Computed values

| Formula | Space group | Case | Theory | Remark | Result |
|---|---|---|---|---|---|
| Ta–O bond cleavage in TaO(OH)2-OTaO(OH)2 (a cluster model of Ta2O5) by H3PO4 in aqueous solution | - | without additional explicit water molecules, etchant 1 mol L⁻¹, route in which the metal binds the incoming group first | ωB97M-V/C-PCM//B3LYP-D4 | this method missed its lab check; includes the metal's uptake of water; the metal may hold too few waters; forms with a further bridge, which can be much lower, were left out | ΔG of the reactant complex vs. separated reactants (25 °C) -13.5 kJ/mol; ΔG of TS1 for Ta-O bond formation at 25 °C with respect to the separate reactants -16.6 kJ/mol; relative Gibbs energy of intermediate 1 (bond intact, new group other than H2O on the metal center, 25 °C, separated reactants = 0) -62.8 kJ/mol; Gibbs energy at 25 °C of the second transition state, where the tantalum–oxygen bond forms, referenced to infinitely separated reactants -61.6 kJ/mol; ΔG of the second intermediate vs. separated reactants (bond intact, new ligand other than H2O on the metal, 25 °C) -91.8 kJ/mol; Gibbs energy ΔG of the Ta–O bond-breaking transition state TS3 at 25 °C referenced to infinitely separated reactants -15.2 kJ/mol |
| isolated Al(ads) at step B (triangular microfacet) of Mg(0001) | - | - | transition-state theory on PBEsol with r2SCAN+rVV10's prefactor | the same calculation in r2SCAN+rVV10 missed its lab check on barriers; the adatom is metastable, as it's lower once it enters or rearranges the surface | downhill hop rate across the step edge, per path, 25 °C 280000 s⁻¹; downhill hop rate across the step edge, per path, 100 °C 6.5e+06 s⁻¹; downhill hop rate across the step edge, per path, 250 °C 2.3e+08 s⁻¹; downhill hop rate across the step edge, per path, 400 °C 1.7e+09 s⁻¹ |
| solid Al2(C5H10N)2H4 (C5H10N has SMILES C1CC[N-]CC1) | - | molecular solid, P21/c, 2 f.u. per primitive cell | r2SCAN-D4//rev-vdW-DF2 | the same calculation in rev-vdW-DF2 missed its lab check on differences between like compounds; melting and decomposition are ignored; this method overstates metal-organics' vapor pressures, on average over tenfold | log10 of the vapor pressure in Pa at 25 °C 0.1 |
| polar orthorhombic (Pca21) Hf0.75Zr0.25O2 with Gd on 12.5% of the cation sites and compensating vacancies on 3.12% of the O sites | - | stress-free, one quasi-random Hf21Zr7Gd4O62 cell, single domain, axis 1 the long one and 3 along the polarization as counted from fluorite | r2SCAN+rVV10 | not checked against measurements | piezoelectric modulus d33 -1.5 pm/V; piezoelectric modulus d31 1.6 pm/V; piezoelectric modulus d32 -3.0 pm/V; piezoelectric modulus d15 3.5 pm/V; piezoelectric modulus d24 8.8 pm/V; effective d33,f of a film clamped by its substrate, along c -2.05 pm/V |
| In1 P1 | - | S-H pair (S_P–H_i), charge 0, C3v symmetry, local vibrational mode: the highest of 4 found about its light atoms, mainly a stretch of In-H | PBEsol at r2SCAN's lattice | the structure may be metastable in r2SCAN; rough, as the stretch pulls hard on its neighbours | vibrational wavenumber in the harmonic approximation using a cell with 64 sites and a single k point 1272 1/cm |
| rutile SnO2 | P42/mnm | Ga on Sn's site next to interstitial H, charge +1, spin 1/2, about C1 symmetry, nucleus: Sn with 6 O at 2.03 to 2.22 Å, 4.9 Å from the atom with the most spin | PBEsol on HSE06 geometries | - | integrated spin magnetization in the atom's Voronoi volume 0.000 electrons |
| amorphous In-Ga-O with In:Ga = 3:1 | - | In atom (bonded to 6 O at 2.10 to 2.25 Å), non-defective cell, melt-quench realization 5 | LAK on r2SCAN geometries | such values missed their lab check, which had only other elements; a learned potential made the glass | ¹¹⁵In quadrupole coupling C_Q (eQV_zz/h) 113 MHz |
| one Ta atom on a suspended 1H-MoS2 monolayer having a single upper-face S vacancy, with 2% biaxial tensile strain | - | - | rev-vdW-DF2 on r2SCAN+rVV10 geometries | the same calculation in r2SCAN+rVV10 missed its lab check | binding energy at the most stable site, relative to the free atom (positive = bound) 6.47 eV; ETS − E_free atom for penetration through the sheet -3.60 eV; ΔE_min (ref. adatom on pristine sheet) -2.98 eV; transition-state energy for passing through the sheet, relative to an adatom on the pristine sheet -0.10 eV |
| zircon-type ZrSiO4 | - | substitutional Ir impurity at the Si site (IrSi) | r2SCAN | - | closest iridium–oxygen distance, charge state -5 2.00 angstrom; iridium displacement from the lattice site in the -5 charge state 0.97 angstrom |
| InGaZnO4 (amorphous) | - | O atom (bonded to 2 In and 1 Ga; 3.38 Å from the defect) at an O vacancy with one H 2.2 Å away (charge -1; as H on metal; the missing O was bonded to 1 In, 1 Ga and 1 Zn; the metals nearest to the vacant site are In at 1.6 Å, Ga at 1.7 Å, Zn at 2.5 Å, Zn at 2.7 Å and Ga at 3.7 Å) | r2SCAN | such values missed their lab check; a learned potential made the glass; metals trap two of the electrons, and in HSE06 such forms are almost never as stable as charge +1 | ¹⁷O quadrupolar coupling constant C_Q 5.67 MHz; ηQ 0.65 |
| SrHfO3-based perovskite alloy with 1 In on the Hf sublattice and 1 F on the O sublattice per 8 formula units | - | most stable configuration found, fully relaxed, P1 symmetry, pseudocubic a ≤ b ≤ c, clamped single-domain values at 0 K | LDA | not checked against measurements | dielectric constant along c between fields of ±1 MV/cm 27.0; change in c-axis polarization from 0 to 1 MV/cm 2.30 μC/cm2; ESD at 1 MV/cm along c 1.15 J/cm³ |
| amorphous In-Ga-O with In:Ga = 2:1 | - | O atom (bonded to 2 In and 1 Ga at 1.85 to 2.15 Å), non-defective cell, melt-quench realization 5 | r2SCAN with semicore states | such values missed their lab check; a learned potential made the glass | ¹⁷O quadrupolar coupling constant C_Q 5.98 MHz |
| reaction Ni(CH3CH(CH3)NCHCHNC(CH3)CH3)(iPr-dad)* → Ni(iPr-dad)* + CH3CH(CH3)NCHCHNC(CH3)CH3* on Ni(111) | - | iPr-dad: 1,4-diisopropyl-1,4-diazabutadiene | optB88-vdW//rev-vdW-DF2 | this method puts whole depositions too far uphill; close to its periodic image, so may depend on the cell's size | ΔE_rxn (species adsorbed separately) -0.07 eV |
| bare α-quartz SiO2(0001) closed by siloxane bridges | - | etch step (*O)2SiF2 + HF(g) + H2O(g) → (*O)SiF3 + *OH + H2O(g) (HF breaking the Si-O back bond, with H2O as the proton's relay; once the site has reacted with 2 HF), periodic slab with a lateral area of 1.44 nm² | HSE06-D3(BJ)//r2SCAN+rVV10 with a CCSD(T) cluster correction | r2SCAN+rVV10 missed its lab check on barriers | activation energy Ea with respect to the adsorbed reactant state 0.47 eV; transition state energy ETS referenced to the free reactants -0.25 eV; energy barrier for the back reaction from the adsorbed product complex 0.54 eV |
| As1 Ga1 | - | substitutional Ta impurity at the Ga site (TaGa), net charge +1, 1 unpaired e⁻, 1E20 defects/cc, free-carrier scattering omitted | r2SCAN + T-matrix and Boltzmann transport | this method missed its lab check on dopants that give free carriers; the defect's scattering is probably a little low; leaves out scattering by the defect's spin or reorientation; the force constants are rough; sensitive to a small gap between the defect's levels | lattice contribution to the thermal conductivity at 200 K 26.1 W/m·K; lattice contribution to the thermal conductivity at 400 K 15.8 W/m·K; lattice contribution to the thermal conductivity at 600 K 11.5 W/m·K |
| missing O atom near the interface of a Si4O5N2 film on Si(001) | - | 0.8 Å into the amorphous Si4O5N2 from interface 1, total charge 0, reaction: among the atoms of Si-Si + HF, a step that breaks F-H and forms Si-F and Si-H | r2SCAN | one path at one site in one model; an end point may not be fully relaxed; may include a change elsewhere in the stack; not checked against measurements | formation energy of the initial state from the neutral site and gas-phase HF 0.27 eV |